crystal, symmetry, system, method, remark, result
W2SiP, P4mm, -, r2SCAN-L, -, density of states within about 0.2 eV of the Fermi level 0.283 states/eV per atom; mean Fermi velocity 6.224 10⁵ m/s
Mg4Hg2Te3S3, P1, -, HSE06 hybrid DFT, -, energy of formation -0.91 eV per atom
BeCaSe2, Cm, -, HSE12s, -, calculated band gap 2.79 eV
Nb3Pd2, I4/mmm, -3% biaxial strain in the (001) plane, TPSS, -, density of states within about 0.2 eV of the Fermi level 0.735 states/eV per atom
PtTiZr, P4/nmm, -, DFT (PBEsol), -, volume 17.5 Å³ per atom
Zn2Cd2Se3Te, Pm, -, GW (G0W0@r2SCAN), -, calculated smallest direct gap 1.295 eV
Se5Sn7Te2, R-3m, +4.5% shear strain between [11-20] and [0001], SG4, -, calculated band gap 0.00 eV
LuScTi4Co6, I4/mmm, at 2.5 GPa, DFT (PBEsol), without LO-TO splitting, top optical phonon 303 cm⁻¹
CoFe2, P-3m1, -, DFT (PBEsol), -, density of states within about 0.2 eV of the Fermi level 0.459 states/eV per atom; spin polarisation near the Fermi level -9.60 %; largest spin moment on one atom 2.694 μB
NiAs-type scandium monotelluride, P6_3/mmc, +1.5% uniaxial strain along [11-20], DFT-LDA, without LO-TO splitting, top optical phonon 235 cm⁻¹
Au2InY3, P4/mmm, "+2% biaxial strain in the (100) plane, other dimensions held", PET-OMat-S (machine-learned potential), without LO-TO splitting, top optical phonon 146 cm⁻¹
rock-salt InN, Fm-3m, +6.75% shear strain between [110] and [001], DFT (PBEsol), -, density of states within about 0.2 eV of the Fermi level 0.024 states/eV per atom; energy relative to the unstrained cell 22.19 meV/atom; shear stress 8.424 GPa
Li2NaRbSe2, P4mm, on the lattice of RbNaLi2S2, HSE12, -, calculated band gap 3.36 eV
Cd2Hg2S5Zn, Cm, -, DFT (PBEsol), -, volume 23.7 Å³ per atom
AgAlScZn, F-43m, +3% biaxial strain in the (001) plane, HSE06 hybrid DFT, -, volume 17.6 Å³ per atom
CdGdGe2Pt, I-4m2, -, DFT (PBEsol), -, density 10.57 g/cm³; mean distance to the nearest neighbour 2.638 Å; lattice constant a 4.179 Å; lattice constant c 10.97 Å; mean distance from the Cd site to its 8 nearest neighbours 2.776 Å
GaPdSc, P-6m2, -, PET-OMat-S (machine-learned potential), -, lowest optical phonon at the zone centre (negative if imaginary) 90.06 cm⁻¹
AsIn7N2P4, R3m, -, MACE-MPA-0 (machine-learned potential), -, lowest optical phonon at the zone centre (negative if imaginary) 25.55 cm⁻¹
Ba2F2OSe2Zn2, I4/mmm, -, r2SCAN meta-GGA, -, density 5.911 g/cm³; mean distance to the nearest neighbour 2.479 Å; lattice constant a 4.201 Å; lattice constant c 19.66 Å; mean distance from the Zn site to its 2 nearest neighbours 2.100 Å
GeMn2Se4, Cmmm, -, MACE-MPA-0 (machine-learned potential), not the ground state, energy of formation -0.36 eV per atom
F6HgLiRb, P312, -, PET-MAD-S 1.6 (machine-learned potential), -, lowest optical phonon at the zone centre (negative if imaginary) 64.93 cm⁻¹
AgRbSe, P6_3/mmc, -, DFT (PBEsol), doubtful: the gap is so narrow that the bands may be crossed or inverted, calculated band gap 0.06 eV
Au2Na4PSb, Amm2, -, DFT-LDA, -, energy of formation -0.44 eV per atom
Ga2Al2B3Sb7, I-4m2, -, DFT (PBEsol), -, elastic constant C44 47.55 GPa; Poisson's ratio (Hill average) 0.258; Vickers hardness (empirical estimate) 5.956 GPa; longitudinal speed of sound in a polycrystal 4.738 km/s; transverse speed of sound in a polycrystal 2.708 km/s; elastic Debye temperature 311.5 K
ScPdGaAl4, P4/mmm, -, revTPSS, -, density of states within about 0.2 eV of the Fermi level 0.304 states/eV per atom
Br6ThZn, C2/m, -, DD-RSH-CAM, -, calculated band gap 5.01 eV
BeO3Zn2, Imm2, -, vdW-DF3-opt2, -, calculated band gap 1.72 eV
AlN2Sc, P3m1, at 10 GPa, r2SCAN meta-GGA, -, calculated smallest direct gap 2.581 eV
As2CsMg3PZn, Pmm2, -, LAK, -, mean electron mass 0.31 electron masses
Cs2F6RbRh, R-3, +0.75% shear strain between [11-20] and [0001], r2SCAN meta-GGA, doubtful: this method may have relaxed the cell to another structure than the given one, energy relative to the unstrained cell 0.045 meV/atom; shear stress 0.193 GPa
Ni3Rh2, I4/mmm, -, PET-OMat-S (machine-learned potential), -, bulk modulus 210 GPa
AlN2Y, P3m1, -1% biaxial strain in the (10-10) plane, DFT (PBEsol), -, lowest optical phonon at the zone centre (negative if imaginary) 171.0 cm⁻¹; mean lattice thermal conductivity at 300 K 22.50 W/(m K); lattice thermal conductivity across the c axis at 300 K 24.17 W/(m K); lattice thermal conductivity along the c axis at 300 K 19.14 W/(m K); mean lattice thermal conductivity at 300 K with a single isotope of each element 22.50 W/(m K)